FeCoB$_{2}$ (Pmn2$_{1}$, #31) by PET-OMat-S (machine-learned potential) => volume 7.9 Å³ per atom
Bi$_{2}$TeI (R$\bar{3}$m, #166), under biaxial strain of -3.6% in the (0001) plane by PBE+D3(BJ) => strain normal to the (0001) plane 4.496 %
Mo2Al (Fm-3m) by PBE (remark: doubtful: it includes the strain energy of another functional's geometry) => energy of formation 0.86 eV per atom
MgHgO$_{10}$ (C2/m, #12) by PBE => computed band gap 0.00 eV
SnGeSb$_{4}$Te$_{8}$ (Cm, #8), uniaxial strain ∥ [001]: -1% by PBE (remark: doubtful: the gap is so narrow that the bands may be crossed or inverted) => computed smallest direct gap 0.061 eV
VNbO4 (P-421m), spins alternating (100) planes by PBEsol => net moment 0.00 μB per atom
RhCo (P4/mmm, #123) by PBEsol => net moment 1.07 μB per atom
Bi$_{2}$Al$_{4}$O$_{9}$ (Pbam, #55) by HSE06@PBE => computed band gap 3.99 eV
Ga2BAs3 (P3m1), -1% biaxial strain in the (0001) plane by PBE => strain normal to the (0001) plane 0.411 %
MnCoNi (P3m1) by PBEsol => net moment 1.19 μB per atom
cubic vacancy-ordered double perovskite Rb$_{2}$TeI$_{6}$ by revPBE+D3(BJ) => mean electronic relative permittivity 5.648, long-wavelength refractive index (mean over directions) 2.377, birefringence (extraordinary less ordinary index) 0.000
Na2Ga (I4/mcm) by MACE-MPA-0 (machine-learned potential) => lowest optical phonon at the zone centre (negative if imaginary) 68.20 cm⁻¹
MnFe$_{7}$N$_{2}$ (P4/mmm, #123) by PBE => lattice constant a 3.810 Å, lattice constant c 7.576 Å, density 7.157 g/cm³, mean distance to the nearest neighbour 2.053 Å
InGaSe2 (I4cm) by rev-vdW-DF2 => energy of formation -0.53 eV per atom
Cd$_{5}$S$_{3}$SeTe (Imm2, #44) by HSE06+D3(BJ) => computed smallest direct gap 1.337 eV
As$_{2}$Se$_{3}$, atomically thin sheet by HSE06@PBE => computed smallest direct gap 2.394 eV